formula, space group, case, functional, remark, result
BaZrAl4Ge4, P2/m, -1% biaxial strain in the (001) plane, PBE, doubtful, energy relative to the unstrained structure 1.173 meV/atom
ordered CoGe0.25Si0.75, R3, uniaxially strained by +1% along [11-20], PBE, -, energy relative to the unstrained structure 0.848 meV/atom; longitudinal stress in uniaxial tension (+) or compression (−) 2.602 GPa
ordered Si0.5Sn0.5, Imm2, under biaxial strain of -1.2% in the (001) plane, MACE-MPA-0 (machine-learned potential), -, energy relative to the unstrained structure 1.671 meV/atom; half-trace of the in-plane stress tensor (compression negative) -0.821 GPa
SnGe3, R3m, -1.5% uniaxial strain along [11-20], MACE-MPA-0 (machine-learned potential), -, energy relative to the unstrained structure 1.368 meV/atom; longitudinal stress in uniaxial tension (+) or compression (−) -1.123 GPa
ordered In0.8Al0.2P, R3m, "-3% (0001) biaxial strain, out-of-plane dimension fixed", GFN1-xTB (tight binding), -, energy relative to the unstrained structure 24.32 meV/atom; half-trace of the in-plane stress tensor (compression negative) -5.441 GPa
MgO4V2, I41/amd, under biaxial strain of +1% in the (001) plane, CHGNet 0.3.0 (machine-learned potential), -, energy relative to the unstrained structure 0.250 meV/atom; half-trace of the in-plane stress tensor (compression negative) 0.299 GPa
Ta4Nb4As3P5, Pm, +0.8% uniaxial strain along [100], PET-MAD-S 1.6 (machine-learned potential), -, energy relative to the unstrained structure 0.740 meV/atom; longitudinal stress in uniaxial tension (+) or compression (−) 1.809 GPa
Al2In4P3Sb3, Cm, uniaxially strained by +2.4% along [100], r²SCAN, -, energy relative to the unstrained structure 3.808 meV/atom; longitudinal stress in uniaxial tension (+) or compression (−) 1.829 GPa